DFT results

crystal	space group	case	functional	remark	result
alpha-Al2O3	R-3c	interstitial W, net spin 1 μB at charge -1 and 0 μB at charge -2	r²SCAN	one charge is never the lowest (negative U); such values missed their lab check	PL FWHM (0 K, hole capture, initial charge -2) 0.67 eV
baddeleyite-type HfO2	-	interstitial W (W_i), net spin 1 μB at charge -3 and 0 μB at charge -4	HSE	one charge is never the lowest (negative U); the host also self-traps holes; such values missed their lab check	PL FWHM (0 K, hole capture, initial charge -4) 0.38 eV
beta-SiC	-	Cl on the C site (Cl_C), net spin 0 μB at charge +3 and 1 μB at charge +2	r²SCAN	such values missed their lab check	photoluminescence linewidth at 0 K for recombination of a conduction-band electron with the defect in charge state +3 0.27 eV; PL FWHM (0 K, hole capture, initial charge +2) 0.28 eV
c-Si	-	interstitial Li complexed with Pt on a lattice site (Li_i–Pt_Si), net spin 1 μB at charge 0 and 2 μB at charge -1	HISS	the spin is unsure; such values missed their lab check	photoluminescence linewidth at 0 K for recombination of a conduction-band electron with the defect in charge state 0 0.12 eV; PL FWHM (0 K, hole capture, initial charge -1) 0.11 eV
wurtzite AlN	#186	Li on the Al site (Li_Al), net spin 2 μB at charge 0 and 1 μB at charge -1	DD-r2SCAN	such values missed their lab check	photoluminescence linewidth at 0 K for recombination of a conduction-band electron with the defect in charge state 0 0.53 eV; PL FWHM (0 K, hole capture, initial charge -1) 0.51 eV
tetragonal HfSiO4	#141	Sb on the Hf site (Sb_Hf), net spin 0 μB at charge -3 and 1 μB at charge -4	HISS	one charge is never the lowest (negative U); such values missed their lab check	PL FWHM (0 K, hole capture, initial charge -4) 0.59 eV
beta-Si3N4	P63/m	Al on Si's site next to C on Si's site, net spin 1 μB at charge -2 and 0 μB at charge -3	HSE	the pair isn't bound at some charges; such values missed their lab check	PL FWHM (0 K, hole capture, initial charge -3) 0.82 eV
diamond (C)	-	Nb on a lattice site (Nb_C), net spin 1 μB at charge 0 and 2 μB at charge -1	HSE	such values missed their lab check	photoluminescence linewidth at 0 K for recombination of a conduction-band electron with the defect in charge state 0 0.16 eV; PL FWHM (0 K, hole capture, initial charge -1) 0.14 eV
cubic Y2O3	Ia-3	Co on Y's site, on the Y site with 6 O neighbours at a mean 2.28 Å, net spin 4 μB at charge 0 and 3 μB at charge -1	r²SCAN	such values missed their lab check	photoluminescence linewidth at 0 K for recombination of a conduction-band electron with the defect in charge state 0 0.56 eV
β-Ga2O3	-	vacancy on the Ga sublattice complexed with Ca on the Ga site (V_Ga–Ca_Ga), on the Ga site with 4 O neighbours at a mean 1.84 Å and the Ga site with 6 O neighbours at a mean 2.00 Å, net spin 0 μB at charge -2 and 1 μB at charge -3, in a metastable form at charge -2	HISS	one charge is never the lowest (negative U); may be a broken-symmetry spin state; the pair isn't bound at some charges; an unsure charge correction; such values missed their lab check	photoluminescence linewidth at 0 K for recombination of a conduction-band electron with the defect in charge state -2 0.62 eV
orthorhombic Si2N2O	#36	Bi on the Si site (Bi_Si), net spin 0 μB at charge -1 and 1 μB at charge -2	DD-r2SCAN	it has rearranged away from the named sites; one charge is never the lowest (negative U); such values missed their lab check	PL FWHM (0 K, hole capture, initial charge -2) 0.49 eV
ZB GaAs	-	vacancy on the Ga sublattice complexed with Zn on the Ga site (V_Ga–Zn_Ga), net spin 1 μB at charge -1 and 0 μB at charge -2	HISS	the same atoms are lower as another defect; the spin is unsure; the pair isn't bound at some charges; such values missed their lab check	photoluminescence linewidth at 0 K for recombination of a conduction-band electron with the defect in charge state -1 0.17 eV; PL FWHM (0 K, hole capture, initial charge -2) 0.11 eV
wurtzite GaN	#186	interstitial Fe (Fe_i), net spin 5 μB at charge +3 and 4 μB at charge +2	HISS	such values missed their lab check	photoluminescence linewidth at 0 K for recombination of a conduction-band electron with the defect in charge state +3 0.42 eV
ordered Hf0.5Zr0.5O2	#7	vacancy on the O sublattice complexed with Si on the Hf site (V_O–Si_Hf), on the O site with 2 Hf + 2 Zr neighbours at a mean 2.19 Å, net spin 1 μB at charge +1 and 0 μB at charge 0, in a metastable form at charge 0	HISS	one charge is never the lowest (negative U); the host also self-traps holes; such values missed their lab check	PL FWHM (0 K, hole capture, initial charge 0) 0.51 eV
rutile SnO2	#136	Ag on the Sn site (Ag_Sn), net spin 2 μB at charge -1 and 1 μB at charge -2	DD-r2SCAN	such values missed their lab check	PL FWHM (0 K, hole capture, initial charge -2) 0.52 eV
zinc-blende Si0.5Ge0.5	-	interstitial H complexed with C on the Si site (H_i–C_Si), an ordered alloy, net spin 0 μB at charge +1 and 1 μB at charge 0	r²SCAN	the same atoms are lower as another defect; one charge would lose its carrier to a band; such values missed their lab check	photoluminescence linewidth at 0 K for recombination of a conduction-band electron with the defect in charge state +1 0.08 eV
zinc-blende CdTe	-	Os on the Cd site (Os_Cd), net spin 0 μB at charge +2 and 1 μB at charge +1	DD-r2SCAN	such values missed their lab check	photoluminescence linewidth at 0 K for recombination of a conduction-band electron with the defect in charge state +2 0.11 eV; PL FWHM (0 K, hole capture, initial charge +1) 0.12 eV
monoclinic ZrO2	#14	Tc on the Zr site (Tc_Zr), net spin 2 μB at charge -3 and 1 μB at charge -4, in a metastable form at charge -3	r²SCAN	one charge is never the lowest (negative U); one vibration describes it poorly; the host also self-traps holes; such values missed their lab check	PL FWHM (0 K, hole capture, initial charge -4) 0.39 eV